First-principles data

crystal, space group, functional, remark, result
tetragonal Ir3CoLa2Si4, "P-4m2, no. 115", r2SCAN meta-GGA, -, net spin moment 0.00 μB per atom
monoclinic V4MnNiO12, "C2, no. 5", r2SCAN+U, -, electron effective mass along an axis tilted 17 degrees from [10−1] 3.3 m_0; electron effective mass along an axis tilted 15 degrees from [101] 9.0 m_0; electron effective mass along the b axis 10 m_0
monoclinic Th2CeBa3P6, "C2/m, no. 12", HSE06 hybrid DFT, -, calculated minimum direct band gap 1.06 eV; calculated Eg^SOC 0.82 eV; calculated Eg^dir (with SOC) 0.92 eV
monoclinic C15H15CuNO5, "P21, no. 4", HSE06 hybrid DFT, -, calculated band gap 3.39 eV
tetragonal Cu2BaAs2, "P4/mmm, no. 123", r2SCAN meta-GGA, -, "absorption cross section per particle volume (C_abs/V) for a small sphere immersed in water, 400 to 700 nm 16 μm²/μm³; absorption cross section per particle volume (C_abs/V) for a small sphere immersed in water, 700 to 1350 nm 15 μm²/μm³"
NaAlH3BP2O10, C2/c, r2SCAN meta-GGA, -, average volume per atom 9.2 Å³/atom
orthorhombic Pd2IrV, "Ama2, no. 40", r2SCAN meta-GGA, -, average volume per atom 14.2 Å³/atom
Ti4MnRh3, P4/mmm, r2SCAN meta-GGA, -, shear modulus 63.4 GPa; E 172 GPa; Poisson's coefficient ν 0.36; theoretical density 8.09 g/cm^3; bulk modulus under hydrostatic loading 205 GPa; universal elastic anisotropy index 0.46
rhombohedral Au2Pd7Y3, "R-3m, no. 166", r2SCAN meta-GGA, -, average volume per atom 18.6 Å³/atom
tetragonal Ga2MnBaGe, "P4/mmm, no. 123", r2SCAN meta-GGA, -, average spin moment per Mn atom including induced moments 1.94 Bohr magnetons
Nb6Ni7, R-3m, r2SCAN meta-GGA, -, shear modulus 103 GPa; E 265 GPa; Poisson's coefficient ν 0.29; theoretical density 9.02 g/cm^3; bulk modulus under hydrostatic loading 211 GPa; universal elastic anisotropy index 0.10
cubic Sn2Ti6C, "Fm-3m, no. 225", r2SCAN meta-GGA, -, wavelength of the dip in R(λ) 410 nm; reflectivity at the dip 40 %
melilite-type Be2Er2GeO7, -, r2SCAN meta-GGA, -, n(O 2p) per atom summed over filled states 5.0; centroid of the occupied O 2p PDOS (E_VBM = 0) -2.13 eV
ScPaTiO6, P-31c, r2SCAN shifted to the HSE06 gap, -, refractive index at 589 nm (E ⊥ c) 2.26; c-axis refractive index at 589 nm 2.22
orthorhombic AuYBaTe3, "Cmcm, no. 63", r2SCAN+rVV10, -, pressure coefficient of the band gap dE_g/dP -38.9 meV/GPa; calculated hydrostatic deformation potential of the gap (dE_g/dlnV) 1.65 eV; calculated volume deformation potential of the minimum direct band gap 1.18 eV; bulk modulus under hydrostatic loading 42.5 GPa
hexagonal Zn4Mg6Ba, "P-6m2, no. 187", r2SCAN meta-GGA, "metallic, and in good metals electrons carry most of the heat", Pugh's ratio B/G 1.42; P-wave velocity VP 4.74 km s⁻¹; transverse sound velocity 2.86 km s⁻¹; vm 3.16 km s⁻¹; Debye temperature 337 K; amorphous limit of the lattice thermal conductivity 0.75 W/m·K
monoclinic ordered Rb0.25K0.25Na0.5I, "P2/m, no. 10", r2SCAN shifted to the HSE06 gap + SOC, -, zero-frequency electronic refractive index 1.78; high-frequency relative permittivity 3.17; 589 nm refractive index 1.82; long-wavelength Δn 0.006; Δn at 589 nm 0.006; V-number 25
Li2ZnCl4, Fd-3m, r2SCAN meta-GGA, -, mean Li Bader volume 3.6 Å^3; mean Zn Bader volume 12.6 Å^3; mean Cl Bader volume 29.4 Å^3
monoclinic PaRbI6, "C2/m, no. 12", r2SCAN+rVV10, -, mean net atomic charge of Rb from Bader analysis 0.87 e; mean net atomic charge of Pa from Bader analysis 2.14 e; mean net atomic charge of I from Bader analysis -0.50 e
tetragonal GaCu3Pt12, "P4/mmm, no. 123", r2SCAN meta-GGA, -, n(Ga 4p) per atom summed over filled states 2.2; EF-referenced center of mass of the occupied Ga 4p partial DOS -5.10 eV
tetragonal Pt9Rh2Co, "P4/mmm, no. 123", r2SCAN meta-GGA, -, maximum spin moment within an atomic sphere 2.33 Bohr magnetons
monoclinic InTi3N, "C2/m, no. 12", r2SCAN meta-GGA, -, L* (CIELAB colour) 78; CIELAB red-green coordinate a* -1; b* coordinate in CIELAB colour space 4; C*ab 4
tetragonal Pt3Rh5, "P4/mmm, no. 123", r2SCAN meta-GGA, -, unscreened Drude plasma energy 7.47 eV; minimum Drude plasma frequency over polarization directions 6.85 eV; localized surface plasmon resonance quality factor −ε1/ε2 at 633 nm 1.0; solar absorptance of an opaque sample 17 %; luminous transmittance of a 10 nm thick film 12 %; hyperbolic window width 0.00 eV
rhombohedral Sn4Co2Mg, "R-3m, no. 166", r2SCAN meta-GGA, -, mean Mg Bader volume 7.3 Å^3; mean Co Bader volume 16.2 Å^3; mean Sn Bader volume 25.4 Å^3
trigonal NbBaAsO6, "P312, no. 149", r2SCAN meta-GGA, -, pressure coefficient of the band gap dE_g/dP 4.2 meV/GPa; calculated hydrostatic deformation potential of the gap (dE_g/dlnV) -0.40 eV; calculated volume deformation potential of the minimum direct band gap -0.40 eV; bulk modulus under hydrostatic loading 95.4 GPa
monoclinic Ba6Sb2NSe, "P21/c, no. 14", r2SCAN+rVV10, -, DOS at EF 0.38 per eV per atom
rhombohedral Ni2BiTe2, "R-3m, no. 166", r2SCAN+rVV10, -, "free-carrier plasma frequency 5.64 eV; root mean square (RMS) electron velocity on the Fermi surface 6.19 ×10⁵ m/s; resistivity–mean free path product (ρλ) 10.0 ×10⁻¹⁶ Ω m²; lowest free-carrier plasma energy 4.30 eV; ωp,max 6.20 eV; ρ0λ along the best axis 8.51 ×10⁻¹⁶ Ω m²"
monoclinic C6H18I6N2Pb, "P21/c, no. 14", r2SCAN+rVV10, -, in-plane conduction-band effective mass 0.38 m_0; conduction-band density-of-states effective mass 1.0 m_0; Nc at room temperature 2.5e+19 per cm³; energy separation to the next conduction band 0.10 eV; mh* 0.71 m_0; in-plane hole effective mass 0.50 m_0
Ti3AlC2, P63/mmc, r2SCAN meta-GGA, -, ρλ product along the least favorable axis 64.5 ×10⁻¹⁶ Ω m²
trigonal ordered Hf0.75Ti0.25Sb0.5P0.5, "P3m1, no. 156", r2SCAN meta-GGA, -, "free-carrier plasma frequency 2.37 eV; root mean square (RMS) electron velocity on the Fermi surface 4.00 ×10⁵ m/s; resistivity–mean free path product (ρλ) 39.3 ×10⁻¹⁶ Ω m²; lowest free-carrier plasma energy 2.05 eV; ωp,max 2.51 eV; ρ0λ along the best axis 34.2 ×10⁻¹⁶ Ω m²"
tetragonal Sn4Ag3ScLa2, "P-4m2, no. 115", r2SCAN meta-GGA, -, L* (CIELAB colour) 78; CIELAB red-green coordinate a* -3; b* coordinate in CIELAB colour space 5; C*ab 5
tetragonal Rh4YSr2Sb3, "P-4m2, no. 115", r2SCAN meta-GGA, -, n(Sb 5p) per atom summed over filled states 3.6; EF-referenced center of mass of the occupied Sb 5p partial DOS -3.64 eV